Calculations on the band of the bend of OH bonded to Si (mixed with the Si-O stretch of OH bonded to Si; motion of the slab's own bonds; 2 modes per cell) at the reacting site before the step Ru(chd)(CO)3 → Ru(chd)(CO)2* + CO (chd = 1,3-cyclohexadiene) on α-cristobalite SiO2(101) surface with 4.9 single silanol groups per nm² (in-plane cell area of 1.6 nm²) with DFT (PBEsol) (remark: such values missed their lab check in r2SCAN+rVV10) yield an intensity-weighted mean harmonic frequency of 990 cm-1.